## Ga8Ge (C2/m), tin at the gallium position (Sn(Ga)) (next to 8 Ga and 1 Ge), 1 out of 24
MACE-MPA-0 (machine-learned potential) results
remark: doubtful
ΔE_sub: 0.24 eV

## TiVRu (I4mm), tungsten at the titanium position (W(Ti)), 1 out of 9
DFT (PBEsol) results
ΔE_sub: 0.77 eV

## orthorhombic MnAl6, nickel at the aluminum position (Ni(Al)) (site 1 of 3), 1 out of 24
PET-OMat-S (machine-learned potential) results
ΔE_sub: -0.45 eV

## Mg3BN3 (P4/mmm), cadmium at the boron position (Cd(B)), 1 out of 4
DFT (PBEsol) results
ΔE_sub: 4.33 eV

## W2C (P-31m), Na substituting for W, 1 in 18
vdW-DF-C09 results
remark: doubtful: it includes the strain energy of another functional's geometry
ΔE_sub: 1.92 eV

## Pt3In (C2/m), germanium at the indium position (Ge(In)), 1 out of 8
DFT (r2SCAN) results
ΔE_sub: 1.13 eV

## Y3ScPt12 (P4/mmm), Ca substituting for Y (site 2 of 2), 1 in 6
DFT (PBEsol) results
ΔE_sub: 1.76 eV

## In3Ga3Al2P8 (P222), boron at the aluminum position (B(Al)), 1 out of 4
SevenNet-l3i5+D3(BJ) (machine-learned potential) results
ΔE_sub: 1.70 eV

## Bi2Sn3As6 (Cm), Al substituting for Sn (site 1 of 3), 1 in 9
hybrid DFT (HSE06) results
ΔE_sub: -0.32 eV

## 2H-ScCuO2 (P63/mmc), sodium at the copper position (Na(Cu)), 1 out of 8
DFT (r2SCAN) results
ΔE_sub: -1.23 eV

## InGa7Te4S4 (P3m1), iodine at the tellurium position (I(Te)) (site 2 of 4), 1 out of 12
GAM results
remark: doubtful: it includes the strain energy of another functional's geometry
ΔE_sub: 0.73 eV

## W2B (I4/mcm), nitrogen at the boron position (N(B)), 1 out of 8
DFT (PBEsol) results
ΔE_sub: 2.61 eV